## V2SnO6 (space group R3m)
PBE+U results
total magnetic moment per atom: 0.00 μ_B/atom

## Ta4VC5 (space group R-3m)
SevenNet-l3i5 (machine-learned potential) results
single-crystal elastic constant C44: 202.7 GPa